Calculated properties

## zirconium niobium carbide ZrNbC [P3m1], 1/1 superlattice
SCAN+rVV10 results
electronic density of states near the Fermi level (within about 0.4 eV): 0.765 states/eV per atom

## LaAgCdP2 [P3m1]
PET-OMat-S (machine-learned potential) results
compression modulus: 71 GPa